DFT results

Ge₂Nb₂Ti (P4/mbm)
functional: PET-MAD-S 1.6 (machine-learned potential)
elastic stiffness c44: 103.3 GPa
Poisson's ratio (Voigt–Reuss–Hill average): 0.243
longitudinal sound velocity vl (polycrystalline): 5.897 km/s
transverse wave speed cT in a polycrystalline solid: 3.436 km/s
Debye temperature derived from elastic moduli: 446.2 K

AlCoLiNb (F4̄3m)
functional: r2SCAN
average volume per atom: 13.0 Å³ per atom

GST124 (GeSb₂Te₄) (R3m), titanium replacing antimony (Ti(Sb)) (site 1 of 2), 1 in 8
functional: SevenNet-0 (machine-learned potential)
remark: doubtful: it includes the strain energy of another functional's geometry
substitution energy E_sub: -1.24 eV

Al₃Cu₂Mo (Imm2)
functional: PBEsol
crystallographic density Dx: 6.131 g cm⁻³
average distance from each atom to its closest neighbor: 2.473 angstrom
lattice parameter a: 4.030 angstrom
lattice parameter b: 7.762 angstrom
c lattice constant: 5.264 angstrom
mean nearest-neighbour (NN) distance of aluminum for a coordination number of 12: 2.744 angstrom

AlHf₄N₂Zn (P6̄m2), (112̄0) surface plane, 8.0 Å film
functional: HSE06
average DOS within approximately ±0.2 eV of the Fermi level: 0.400 states/eV per atom

Pt₄Th₃ (R3̄), iridium replacing platinum (Ir(Pt)) (site 3 of 3), 12.5% Ir
functional: PBEsol
average DOS within approximately ±0.4 eV of the Fermi level: 0.658 states/eV per atom

AgHfZn, slab cut parallel to the (100) plane, about 8 Å thick (on the ordered crystal's own axes), with Au for the outermost Ag
functional: PBEsol
vacuum work function: 4.07 eV

AsSb₃Zr₅ (P6₃/mcm), indium replacing antimony (In(Sb)), 1 in 12
functional: r2SCAN+SOC
remark: doubtful: it includes the strain energy of another functional's geometry
substitution energy E_sub: 0.30 eV

CuGaPt₄ (C2/m), (100) surface plane, 16.5 Å film
functional: HSE06
remark: doubtful: it includes the strain energy of another functional's geometry
surface energy γ: 1.79 J m⁻²

CoF₆Os (R3̄), (112̄0) surface plane, 7.8 Å film
functional: r2SCAN+rVV10
highest spin magnetic moment among all atomic sites: 2.719 μB

Ge₄Ir₃La₂Rh (P4̄m2), neutral antisite iridium on the germanium sublattice (Ir(Ge)) (site 3 of 3), 30-atom cell, from the pure elements
functional: PBEsol
E_form: 2.09 eV

sulfur trioxide (SO₃) (P2₁/c), phosphorus replacing oxygen (P(O)) (site 2 of 3), 1 in 24
functional: vdW-DF-cx
total spin moment per cell: 1 μB
highest spin magnetic moment among all atomic sites: 0.775 μB